[r²SCAN] tetragonal Ag4SnSb [#123], +1.5% (110) biaxial strain (remark: without LO-TO splitting): highest optical phonon frequency at Γ = 138 1/cm
[HSE06] rhombohedral CsRbBr2 [#166], at p = 3 GPa: computed energy band gap = 5.87 eV
[AFQMC] argyrodite Li6PO5Cl: cohesive energy Ec = 4.600 eV per atom
[PET-MAD-S 1.6 (machine-learned potential)] SrBe2As2 [I4/mmm]: stiffness matrix element C44 = 22.74 GPa, Poisson's ratio (Voigt–Reuss–Hill average) = 0.257, longitudinal sound velocity vl (polycrystalline) = 4.972 km/s, polycrystalline transverse sound velocity = 2.845 km/s, Debye temperature (elastic) = 355.4 K
[RS-DDH+SOC] orthorhombic K2Li2TiSe4 [#21], constrained to the K2Li2TiTe4 lattice: computed Eg (direct) = 3.948 eV
[PBEsol] rhombohedral Zn6PbS6Se [#160]: computed energy band gap = 0.00 eV
[HSE06] Eu2FeH6 [Fm-3m], +0.5% biaxial strain in the (001) plane: maximum local spin moment = 6.881 μB, strain energy = 0.231 meV per atom, ⟨σ∥⟩ (tension positive) = 0.685 GPa
[r²SCAN] rhombohedral SrAl2TiO6 [#148] (remark: doubtful): directional harmonic mean hole mass ⟨1/mh*⟩⁻¹ = 1.048 m_0
[r²SCAN] tetragonal TiNiAg [#107]: unit-cell edge length a = 3.170 Å, lattice parameter c = 8.652 Å, crystal density = 8.191 g/cm³, mean nearest-neighbor separation = 2.569 Å
[HSE06] tetragonal InAl4P3As2 [#119], constrained to the InGa4P3As2 lattice: computed Eg (direct) = 1.897 eV
[SevenNet-l3i5 (machine-learned potential)] rhombohedral Ag3Au3O4 [#166]: Debye temperature (elastic) = 122.5 K
[HSE06] tetragonal MnCo2CuN [#123] (remark: without LO-TO splitting): highest optical phonon frequency at Γ = 727 1/cm
[PBEsol] Ti4Cr [I4/m], +3% biaxial strain in the (001) plane: average volume per atom = 16.0 Å^3/atom
[r²SCAN] LaLuCu2O2S2 [P4mm]: me* = 0.35 m_0
[PBEsol] Ga2ZnGeO6 [R3]: average volume per atom = 9.8 Å^3/atom
[PET-MAD-S 1.6 (machine-learned potential)] tetragonal ScW2Si2 [#127]: modulus of rigidity (Hill average) = 106.8 GPa, Young's modulus E in the Hill approximation = 271.3 GPa, stiffness matrix element C11 = 316.2 GPa, stiffness matrix element C12 = 95.25 GPa, stiffness matrix element C13 = 154.8 GPa, stiffness matrix element C33 = 347.4 GPa